PBE0-D3(BJ)//ωB97X-D3(BJ) gives the gas-phase dissociative electron attachment e⁻ + GeFCl2 → GeFCl + Cl⁻ (remark: not checked against measurements) a thermodynamic threshold energy at 0 K of -1.61 eV.
r2SCAN+rVV10 gives the band of the bend of CH bonded to two C and Ru (mixed with the skeletal bend at CH bonded to two C and Ru; the 5th highest in wavenumber of 5 such; 6 modes per cell) at the reacting site after the step O-H* + Ru(EtCp)(dmpd) → O-Ru(EtCp)* + Hdmpd (dmpd = 2,4-dimethylpentadienyl) on α-cristobalite SiO2(101) with 4.9 single silanols per nm² (1.6 nm² cell) (remark: not checked against measurements; the product may have lower forms) an infrared band strength per cell for out-of-plane polarisation of 65 km/mol.
HSE06 on r2SCAN geometries gives an In atom (neighbours O at 2.07, 2.08, 2.14, 2.27 and 2.29 Å; nearest metal Ga at 3.00 Å; 5.42 Å from the defect) at an O vacancy (charge +1; the missing O was bonded to 2 In, 1 Ga and 1 Zn; nearest metals Ga at 1.8 Å, Zn at 1.9 Å, In at 2.7 Å, In at 2.8 Å and Zn at 3.3 Å) in amorphous In-Ga-Zn oxide (In:Ga:Zn = 2:1:2) (remark: not checked against measurements; a learned potential made the glass; this method's Ga and In couplings were 30 to 70% too small in two measured radicals; the isotropic part lacks core polarization; this form is never the stable one in HSE06) a Fermi contact term for ¹¹⁵In of 32.9 MHz, a ¹¹⁵In HFCC (smallest-magnitude principal component) of 32.2 MHz, a principal ¹¹⁵In hyperfine coupling constant of intermediate magnitude of 32.7 MHz and a largest-magnitude eigenvalue of the In-115 hyperfine matrix of 33.8 MHz.
rev-vdW-DF2 predicts that gaseous WCl5 in the saturated vapor over solid W2Cl10 (molecular crystal, space group P-1, 1 formula unit per primitive cell, hypothetical packing copied from the Mo analogue) (remark: this method missed its lab check on differences between like compounds; melting and decomposition are ignored; the crystal's vibrations may need more k-points; the crystal's electronic state is unsure; this functional's sublimation energies depend on the pseudopotentials) has a mole fraction x at the 1 Torr vapor-pressure temperature of 1.
ωB97M-V//PBE0-D3(BJ) predicts that the gas-phase reaction SiF3(NHiPr) → SiHF3 + HN=CMe2 (remark: not checked against measurements) has a one-step enthalpic barrier at 298 K of 283.9 kJ/mol, a ΔG^‡ for one step at 298 K, 1 bar of 288 kJ/mol, a ΔG^‡ for one step at 500 K, 1 bar of 290 kJ/mol and a ΔG^‡ for one step at 700 K, 1 bar of 293 kJ/mol.
CCSD(T)//PBE0-D3(BJ) gives the gas-phase reaction ZrEtCl3 → ZrEtCl2 + Cl (remark: not checked against measurements) a BDE at 298 K of 489.1 kJ/mol.
HSE06-D3(BJ)//r2SCAN+rVV10 predicts that the reaction Mn(acac)* + Cl* → Mn vacancy + MnCl(acac)(g) at a top Mn atom (originally bonded to 5 Cl) on MnCl2(10-14) (1.58 nm² cell) (remark: not checked against measurements) has an energy change on desorption of the etch product of 2.63 eV.
DFT-r2SCAN predicts that Ag substituting for Zn (Ag_Zn) in ZnSe (zinc selenide) has a shortest Ag–Se bond length, q = 0 of 2.57 Å, an off-center distance of the Ag dopant, charge state 0 of 0.01 Å, a shortest Ag–Se bond length, q = -1 of 2.56 Å and an off-center distance of the Ag dopant, charge state -1 of 0.06 Å.
rev-vdW-DF2 gives the reaction Ru(C6H6)(tmm)(g) + 10/3 HCHO(g) → Ru(s) + 5 C2H2(g) + 10/3 CO(g) + 13/3 H2(g) (tmm: trimethylenemethane) (remark: this method missed its lab check, putting depositions too far uphill) a reaction energy without zero-point or thermal corrections of 11.65 eV, a free energy change of the reaction at 200 °C, 1 bar of each gas of 4.53 eV, a free energy change of the reaction at 300 °C, 1 bar of each gas of 3.30 eV and a free energy change of the reaction at 400 °C, 1 bar of each gas of 2.05 eV.
r2SCAN+rVV10 gives a polar o-phase (Pca21) ZrO2 (011) film with 8 layers of metal ions and vacuum on both sides (polar axis c, with 2 H2O taken up on each face per 38 Å² cell) (remark: this method missed its lab check; includes the effect of the field from its faces' net charge; it may have no barrier to the lower form; rough, as the bare film leaves this phase; only metastable) a binding energy per adsorbed H2O relative to the pristine film (negative for favorable binding) of -1.269 eV.
r2SCAN+rVV10 gives a surface O atom (bonded to H and 2 Ga; donating an H bond to O; 1.7 Å below the surface's top heavy atom; one of 8 alike) of hydroxylated β-Ga2O3(010) surface with 5.8 terminal and 5.8 bridging OH groups per nm² a length of the O–H bond of 0.99 Å, a minimum O–Ga bond length of 1.89 Å, a distance from O to its farthest bonded Ga neighbor of 1.99 Å and a H···O distance of the donated hydrogen bond of 1.87 Å.
PBEsol on r2SCAN+rVV10 geometries predicts that LaAlO3 crystallized in a perovskite lattice ((001) film at +1% biaxial strain, space group Imma, pseudocubic axes a ≤ b) (remark: not checked against measurements) has a ⟨Z*_aa⟩ of O of -2.47 e, an average O Born charge Z* parallel to b of -2.47 e and an average Born effective charge of O along the c axis of -2.42 e.
HSE06 + Boltzmann transport with a constant mean free path gives fluorite-type LaH2 (r2SCAN structure) (remark: the same calculation in r2SCAN missed its lab check) an apparent carrier density 1/(e·abs(⟨R_H⟩)) at 295 K of 79.7 ×10²² cm⁻³ and a Hall mobility per nanometre of carrier mean free path (T = 295 K) of 0.0447 cm2/V·s.
ωB97X-D3(BJ) gives gaseous YBr3 (name: yttrium tribromide) a zero-point energy correction of 0.060 eV.
RPBE predicts that Cu diffusion along the Σ3(112)[1-10] symmetric tilt GB in fcc Al (remark: the same calculation in r2SCAN missed its lab check; may depend on the cell's width) has a diffusion barrier of the Cu_AlV_Al pair along [1-10] of 0.69 eV.
r2SCAN+rVV10 predicts that the reaction [CH3O3S]* + Mo(CO)6 → [CH3O3S]Mo(CO)5* + CO at a full inhibitor layer of methanesulfonic acid (bound by MeSO3H → CH3SO3* + ½ H2; 6.1 per nm²) on bare W(110) surface (1.48 nm² cell) (remark: not checked against measurements) has a TS energy relative to separated reactants of 0.88 eV, an activation barrier from the adsorbed state of 1.25 eV, a reaction energy from the separated reactants to the adsorbed products of 0.44 eV and an E(separated products) − E(separated reactants) of 0.62 eV.
DFT-r2SCAN gives a free-standing (110) slab, 0.63 nm thick, of RuAl intermetallic [#221] (3 atomic layers, with 7.9 Cl atoms/nm² adsorbed in an ordered layer on the top face, 300 K, current along [1-10]) (remark: not checked against measurements; magnetic here, unlike the bulk, perhaps spuriously; functionals differ widely on its moments; the adsorbed atoms are so close that they probably repel and overlap) a ballistic conductance per unit width G/W of 3.58 G₀/nm, a specific ballistic conductance G_b/A of 0.438 ×10¹⁵ S/m², a ballistic conductance per area normalized to the bulk value of 0.322, a (σ/τ)/(σ/τ)_bulk at equal constant τ of 0.257, a relative contribution of the majority spin channel to the total ballistic conductance of 49 % and a fraction of the adsorbate-free film's ballistic conductance along the same lattice direction of 0.511.
r2SCAN on r2SCAN+rVV10 geometries gives a C atom (in C3H9Si; bonded to 3 H and Si; one of 3 alike) of reacted SiMe3Cl (split into C3H9Si (on N) and Cl (on Hf)) on aminated monoclinic HfO2(001), with 3.8 bridging NH2 and 3.8 bridging OH per nm² (coverage 0.95 per nm²) (remark: the surface is metastable, as it has a lower form; other products may be lower) a Bader effective charge of carbon in the ground state of -0.77 e, a Bader charge of C with the core hole (hole charge included) of -1.36 e, a change in adsorbate Bader electron population from the ground state to the core-hole state (overestimates electron transfer) of 0.11 and a peak-to-peak variation of the initial-state carbon 1s shift among like atoms of 0.07 eV.
PBEsol ΔSCF on r2SCAN+rVV10 geometries gives a C atom (in C8H10O2Ru; bonded to O and Ru, and to Rh of the surface; one of 2 alike) of the adsorbed product of the step Ru(dmbd)(CO)3 → Ru(dmbd)(CO)2* + CO* (dmbd = 2,3-dimethylbutadiene) on pristine Rh(111) (coverage 1.01 per nm²) (remark: not checked against measurements; the product may have lower forms) a C 1s CLS with the bare-surface work function added, vs. gaseous Ru(dmbd)(CO)3 (C site bonded to O and Ru) of -2.09 eV.
DFT-r2SCAN predicts that diffusion of the Ni vacancy along the (111) twin boundary in MnP-type NiSi (remark: not checked against measurements) has an E_m along [1-10] of 1.76 eV, a migration energy in the plane, orthogonal to [1-10] of 1.76 eV, an excess migration barrier over bulk for the easiest direction of -0.35 eV and a migration barrier in the easiest direction minus the bulk's, plus the segregation energy of -0.67 eV.
rev-vdW-DF2 gives the reaction PH* → H* + P* on Co/Si-terminated CoSi(100) a P-H bond length in the transition state (breaking bond) of 1.95 Å, a ν‡ (magnitude of the imaginary frequency, fixed slab) of 285 cm-1, a q_Bader(ads) at the TS of -0.60 e and a ZPE correction to E_a,fwd of -0.03 eV.
r2SCAN+rVV10 gives the reaction Si-CH3 + HF → Si-F + CH4 of one molecule with one Si-CH3 bond in carbon-doped oxide (SiCOH) with one CH3 for every three Si (amorphous Si30C10O55H30 model) (at one 1.83 Å bond picked for a low transition state, with the attacked Si bonded to 3 O and 1 C, and the leaving C to 3 H and 1 Si at angles of 109°, 111° and 113° to the bond) (remark: this method missed its lab check on reaction energies; the glass is a bond-switching model) a reaction energy (relative to the gas-phase molecule and pristine glass, by-product in the gas phase, negative if exothermic) of -1.49 eV.
B3LYP-D4/C-PCM predicts that the first transition state in the aqueous cleavage of the Si-O bond of Si((CH2)3NH2)(OH)2-OSiH3 (a cluster model of a low-k film or a silane's monolayer) by F⁻ (3 further explicit waters, etchant at 1 mol/L, associative path; at this point: Si-F forms) has a d(Si–O) for the bond to the leaving group of 1.710 Å, a magnitude of the imaginary wavenumber of 116 cm-1, a forming Si–F bond distance of 2.114 Å and an attack angle relative to the bond to the leaving group of 174 degrees.
ωB97X-D3(BJ) gives gaseous PMe2(OSiMe3) (name: dimethyl(trimethylsiloxy)phosphine) a zero-point energy correction of 5.235 eV.
harmonic transition-state theory on r2SCAN+rVV10//rev-vdW-DF2 gives surface decomposition of COH* to CO* + H* on the Si termination of NiSi2(111) (remark: the same calculation in rev-vdW-DF2 missed its lab check on barriers) a log10 of the forward rate constant in s⁻¹ at 200 °C of 8.5, a log10 of the forward rate constant in s⁻¹ at 300 °C of 9.2, a log10 of the forward rate constant in s⁻¹ at 400 °C of 9.8 and a log10 of the backward rate constant in site⁻¹ s⁻¹ at 300 °C and unit coverages of -0.4.
r2SCAN+rVV10 predicts that a C atom (bonded to 2 H, O and C) of intact adsorbed EtOH on bare amorphous InGaZnO4 (coverage 0.86 per nm²) (remark: one small patch, and a learned potential made the glass) has a length of the C–H bond of 1.09 Å, a length of the C–O bond of 1.45 Å, a length of the C–C bond of 1.51 Å and a vertical position with respect to the top non-H surface atom prior to adsorption of 1.4 Å.
scalar-relativistic PBE0 gives a neutral Mo atom interacting with a neutral Sb atom in vacuum (lowest electronic state found, relative to the separate atoms) (remark: not checked against measurements) a pair potential V(r) at r = 0.35 Å of 8399.3 eV, a pair potential V(r) at r = 0.4 Å of 5762.5 eV, a pair potential V(r) at r = 0.45 Å of 4132.5 eV, a pair potential V(r) at r = 0.5 Å of 3069.5 eV, a pair potential V(r) at r = 0.6 Å of 1766.1 eV and a pair potential V(r) at r = 0.7 Å of 1024.0 eV.
r2SCAN+rVV10 gives one CH4 molecule in hydrogenated amorphous carbon (a-C:H) with 36% H (modelled as C96H54) (at one cell's lowest site, centred 2.8 Å from the nearest atom of the undisturbed glass, closest contact H to H 2.33 Å, at rest) (remark: the glass is a bond-switching model) a highest harmonic normal-mode frequency of the gas species with the glass network fixed of 3120 cm-1, a 2nd highest harmonic normal-mode frequency of the gas species with the glass network fixed of 3110 cm-1, a 3rd highest harmonic eigenfrequency of the guest with the glass immobilised of 3100 cm-1, a rigid-host harmonic frequency ω of guest mode 4 (in descending order of frequency) of 2980 cm-1, a rigid-host harmonic frequency ω of guest mode 5 (in descending order of frequency) of 1540 cm-1 and a rigid-host harmonic frequency ω of guest mode 6 (in descending order of frequency) of 1540 cm-1.
PBE0-D3(BJ)/SMD//B3LYP-D4 predicts that the Si-N cleavage reaction in the SiN_x wet etch by aqueous H3PO4 (model cluster Si(NH2)2F-NHSiH3) (1 further explicit water, etchant at 1 mol/L, an alternative to the lowest path found, associative path) (remark: this method missed its lab check; ωB97M-V's Si-N barriers are far below those from measured etch rates) has a ΔG‡(25 °C, largest rise from reactants or any earlier minimum) of 45.3 kJ/mol.
DFT-HSE06 predicts that interstitial As in Ge4Se3S [P-1] (an ordered alloy) (remark: a lower state may be missing; this method missed its lab check) has an E(+1/-1) - E_VBM of 0.27 eV and an E_CBM - E(+1/-1) of 1.20 eV.
CCSD(T)//PBE0-D3(BJ) predicts that the gas-phase reaction InMe2(CH2tBu) → InMe2 + CH2tBu (remark: not checked against measurements) has a BDE at 298 K of 259.3 kJ/mol.
r2SCAN+rVV10 gives a surface Co atom (bonded to H and 9 Co; level with the adsorbate-free surface's top heavy atom; one of 3 alike) beside reacted SiH2I2 (split into SiH (on Co), H (on Co) and 2 × I (on Co)) on bare Co(0001) (coverage 1.19 per nm²) (remark: other products may be lower) a length of the Co–H bond of 1.73 Å, a min. Co-Co bond distance of 2.39 Å and a Co-Co bond length (max) of 2.49 Å.